Calculated properties

With PBE, we obtain for rock-salt MgS (space group Fm-3m) a computed Eg (direct) of 3.607 eV.

Calculations on In2GaAlSb4 (space group P-42m) with PET-OMAD-S (machine-learned potential) (remark: without LO-TO splitting) yield a highest phonon wavenumber at q = 0 (without LO–TO splitting) of 294 1/cm.

Calculations on orthorhombic Ni2 Sc1 Si2 (space group Fmmm) with PBEsol yield a lattice parameter along the a axis of 5.324 angstrom, a cell parameter along the b axis of 5.334 angstrom, a cell parameter along the c axis of 9.547 angstrom, a calculated density of 5.354 g/cm3, an avg. NN distance rNN of 2.382 angstrom and an average distance from Sc to its 16 nearest neighbors of 2.972 angstrom.

With PBE, we obtain for rock salt hafnium carbide an incompressibility of 239 GPa. In the lab, it shows a bulk modulus of 241 GPa (298 K).

Calculations on rhombohedral As1 K4 P1 Zn1 (space group R3m) with PBE yield a computed VBM–CBM gap of 0.8 eV.

With PBEsol, we obtain for δ′-niobium nitride (space group P6₃/mmc) (under biaxial strain of +2% in the (0001) plane) a lattice strain perpendicular to the (0001) planes of -1.080 %.

Calculations on antifluorite magnesium silicide (uniaxially strained by +1.5% along [001]) with PBEsol yield an incompressibility of 54 GPa. Experiment gives unstrained Mg2Si (Fm-3m) a bulk modulus of 55 GPa.

With GW (G₀W₀@PBE), we obtain for rock salt lithium chloride (space group Fm3̄m) (under biaxial strain of -3% in the (110) plane) a computed VBM–CBM gap of 9.0 eV. When unstrained LiCl (rock salt, Fm-3m) is measured, the band gap is 9.4 eV (mostly low-temperature values).

With PBE0@PBE, we obtain for rock salt sodium hydride (pressurized to 3 GPa) a computed VBM–CBM gap of 5.8 eV.

With PBEsol, we obtain for B2 ScCd a N(E) within ~0.2 eV of EF of 1.042 states/eV per atom, an average Fermi velocity of 3.340 10⁵ m/s, a Hill-averaged shear modulus GH of 36.60 GPa, a Hill-averaged Young's modulus of 94.73 GPa, a C11 of 97.58 GPa and a C12 of 66.17 GPa.

Calculations on rock-salt PbSe (space group Fm-3m) (+1.5% uniaxial strain along [001]) with PET-OMat-S (machine-learned potential) yield a ΔE vs. the undeformed cell of 2.018 meV per atom and a uniaxial stress (tension positive) of 1.403 GPa.

Calculations on trigonal Be1 S2 Zn1 (space group P3m1) (uniaxially strained by +1% along [0001]) with rSCAN yield a hole conductivity effective mass (directional harmonic mean) of 0.568 mₑ, a ΔE vs. the undeformed cell of 0.875 meV per atom and a uniaxial stress (tension positive) of 1.770 GPa.